Computed values

Task: estimate the rev-vdW-DF2//r2SCAN+rVV10 result for the reaction O(surface) + F2(g) → 2 F(surface) + 1/2 O2(g) on initially bare (110)-oriented rutile SnO2 after replacement of 4.7 × 10¹⁴ O atoms/cm² with 2 F per atom removed (1.29 nm² cell) (remark: not checked against measurements; sensitive to the slab's thickness).
Answer: integral reaction energy at this coverage, averaged from zero coverage -4.47 eV

Task: estimate the r²SCAN result for an O atom (bonded to 4 In; 3.87 Å from the defect) at interstitial H (charge +1; as a hydroxyl; nearest metals Zn at 2.4 Å, In at 2.6 Å, In at 2.7 Å, In at 3.0 Å and In at 3.1 Å) in amorphous In-Zn oxide (In:Zn = 5:1) (remark: such values missed their lab check; a learned potential made the glass).
Answer: ¹⁷O quadrupole coupling constant (C_Q) 2.94 MHz and EFG asymmetry parameter η 0.29